DFT results

Within r2SCAN, a free-standing 1.3 nm thick (0001) film of TaN (tantalum nitride) [P-6m2, no. 187] (ordered array of 6.7 hydrogen adatoms per nm² on the upper face of 9 atomic layers ending in tantalum on both sides) (remark: not checked against measurements; for the clean film: magnetic here, unlike the bulk, perhaps spuriously; for the clean film: not relaxed again in its lowest spin state) is found to have an adsorption energy per H atom (against ½ H2, negative if bound, without zero-point energy) of -1.41 eV. Within r2SCAN, a free-standing 0.87 nm thick (111) film of TiSi2 (titanium disilicide) [Fddd, no. 70] (shortest axis a, longest axis c, slab of 14 atomic planes terminated by Si on both sides, cut 0.28 Å above the next Si plane, top face carrying an ordered H layer at 4.4 atoms nm⁻²) (remark: not checked against measurements; for the clean film: partly reconstructed from the ideal cut) is found to have an adsorption energy per H atom (against ½ H2, negative if bound, without zero-point energy) of -0.34 eV.